Computed values

Crystal	Functional	Energy change in the hop [eV]
B hopping along Si⁰-Si¹⁺-O at a thick rough Si(001)/SiO2 interface, model C (entry 45: Si-Si 2.35 Å, Si-O-Si 143°)	PET-MAD (a learned potential)	-1.87
sulfur diffusion via O-Si⁴⁺-O around site 134 in amorphous SiO2 model A (Si-O-Si bond angles of 171° and 138°)	HSE06	-0.440